Calculated properties

Compound  Case  Method  Remark  Adsorption energy (negative values indicate binding) [eV]  Adsorption energy difference from the bare surface (positive if weaker) [eV]
NiCl2 adsorbate on the Al/Ni-terminated NiAl(110) slab with a pre-existing Ni adlayer of 22.4 atoms nm⁻²  periodic surface cell of 0.94 square nanometres  rev-vdW-DF2  this method missed its lab check on clean surfaces; the surface itself rearranges; the layer rearranges into a higher form than its reference, and a lower one may exist; an adsorbed state may be short-lived  -3.99  -0.90